[r2SCAN] Al9Cu11 (C2/m, monoclinic): Cu 3d PDOS per atom integrated over occupied states = 9.7, E_F-referenced center of mass of the occupied Cu 3d partial DOS = -3.97 eV, Al 3p PDOS per atom integrated over occupied states = 2.5, E_F-referenced center of mass of the occupied Al 3p partial DOS = -3.95 eV
[r2SCAN] ScMgGa2 (P4/mmm): Sc 3d PDOS per atom integrated over occupied states = 2.1, E_F-referenced center of mass of the occupied Sc 3d partial DOS = -1.75 eV, Ga 4s PDOS per atom integrated over occupied states = 1.3, E_F-referenced center of mass of the occupied Ga 4s partial DOS = -6.38 eV, Ga 4p PDOS per atom integrated over occupied states = 2.6, E_F-referenced center of mass of the occupied Ga 4p partial DOS = -2.81 eV
[r2SCAN+rVV10] Cl8MgNa3Tl3 (R-3m, rhombohedral): Tl 6s PDOS per atom integrated over occupied states = 1.9, DOS-weighted average of E − E_VBM over occupied Tl 6s states = -3.22 eV, Tl 6p PDOS per atom integrated over occupied states = 0.8, Cl 3p PDOS per atom integrated over occupied states = 5.6, DOS-weighted average of E − E_VBM over occupied Cl 3p states = -1.92 eV
[r2SCAN] Ba2InSn7 (P-4m2, tetragonal): Ba 5p PDOS per atom integrated over occupied states = 6.0, E_F-referenced center of mass of the occupied Ba 5p partial DOS = -14.64 eV, In 5s PDOS per atom integrated over occupied states = 1.4, E_F-referenced center of mass of the occupied In 5s partial DOS = -5.26 eV, In 5p PDOS per atom integrated over occupied states = 2.1, E_F-referenced center of mass of the occupied In 5p partial DOS = -3.14 eV
[r2SCAN] LaRhZn3 (P21/m, monoclinic): Zn 3d PDOS per atom integrated over occupied states = 10, E_F-referenced center of mass of the occupied Zn 3d partial DOS = -7.43 eV
[r2SCAN] CaLaInSn (Pmmm): La 5d PDOS per atom integrated over occupied states = 2.4, E_F-referenced center of mass of the occupied La 5d partial DOS = -2.03 eV, La 4f PDOS per atom integrated over occupied states = 0.2, E_F-referenced center of mass of the occupied La 4f partial DOS = -1.09 eV, In 5s PDOS per atom integrated over occupied states = 1.4, E_F-referenced center of mass of the occupied In 5s partial DOS = -5.30 eV
[r2SCAN+rVV10] Fr2Li2P2S6 (C2/m): P 3p PDOS per atom integrated over occupied states = 2.9, S 3p PDOS per atom integrated over occupied states = 4.8, DOS-weighted average of E − E_VBM over occupied S 3p states = -1.90 eV
[r2SCAN] La3NiSn2 (Pnma, orthorhombic): La 5d PDOS per atom integrated over occupied states = 2.1, E_F-referenced center of mass of the occupied La 5d partial DOS = -1.73 eV, La 4f PDOS per atom integrated over occupied states = 0.1, E_F-referenced center of mass of the occupied La 4f partial DOS = -1.20 eV, Ni 3d PDOS per atom integrated over occupied states = 8.9, E_F-referenced center of mass of the occupied Ni 3d partial DOS = -1.63 eV
[r2SCAN] O6Rb3Sb2Y (P-3m1, trigonal): Sb 5p PDOS per atom integrated over occupied states = 1.8, DOS-weighted average of E − E_VBM over occupied Sb 5p states = -3.07 eV, O 2p PDOS per atom integrated over occupied states = 5.1, DOS-weighted average of E − E_VBM over occupied O 2p states = -2.05 eV
[r2SCAN] InTeZr (P4/nmm, tetragonal): Te 5s PDOS per atom integrated over occupied states = 1.7, E_F-referenced center of mass of the occupied Te 5s partial DOS = -11.78 eV, Te 5p PDOS per atom integrated over occupied states = 4.3, E_F-referenced center of mass of the occupied Te 5p partial DOS = -3.49 eV
[r2SCAN] B6RuTb2 (Pbam, orthorhombic): Tb 5d PDOS per atom integrated over occupied states = 2.1, E_F-referenced center of mass of the occupied Tb 5d partial DOS = -4.03 eV, Ru 4d PDOS per atom integrated over occupied states = 7.0, E_F-referenced center of mass of the occupied Ru 4d partial DOS = -3.31 eV, B 2p PDOS per atom integrated over occupied states = 2.4, E_F-referenced center of mass of the occupied B 2p partial DOS = -4.29 eV
[r2SCAN] BiCuSnS4 (Imma): Bi 6s PDOS per atom integrated over occupied states = 2.0, E_F-referenced center of mass of the occupied Bi 6s partial DOS = -10.07 eV, Bi 6p PDOS per atom integrated over occupied states = 2.2, Cu 3d PDOS per atom integrated over occupied states = 9.7, E_F-referenced center of mass of the occupied Cu 3d partial DOS = -1.82 eV, Sn 5s PDOS per atom integrated over occupied states = 1.3
[r2SCAN] BaCuZnSn2 (I-4m2): Sn 5s PDOS per atom integrated over occupied states = 1.6, E_F-referenced center of mass of the occupied Sn 5s partial DOS = -7.44 eV, Sn 5p PDOS per atom integrated over occupied states = 3.6, E_F-referenced center of mass of the occupied Sn 5p partial DOS = -2.45 eV
[r2SCAN+rVV10] C22H12Cl2N2O (P-1, triclinic): N 2p PDOS per atom integrated over occupied states = 3.2, DOS-weighted average of E − E_VBM over occupied N 2p states = -4.57 eV, Cl 3p PDOS per atom integrated over occupied states = 5.1, DOS-weighted average of E − E_VBM over occupied Cl 3p states = -3.65 eV
[r2SCAN] Ag2Ca6Cu (Immm, orthorhombic): Cu 3d PDOS per atom integrated over occupied states = 9.9, E_F-referenced center of mass of the occupied Cu 3d partial DOS = -2.47 eV, Ag 4d PDOS per atom integrated over occupied states = 9.9, E_F-referenced center of mass of the occupied Ag 4d partial DOS = -5.28 eV
[r2SCAN+rVV10] Cs4Pa3Se12U (Im-3m, cubic): Cs 5p PDOS per atom integrated over occupied states = 6.0, DOS-weighted average of E − E_VBM over occupied Cs 5p states = -7.85 eV, Pa 6d PDOS per atom integrated over occupied states = 2.8, Pa 5f PDOS per atom integrated over occupied states = 1.7, DOS-weighted average of E − E_VBM over occupied Pa 5f states = -1.57 eV, U 6d PDOS per atom integrated over occupied states = 2.7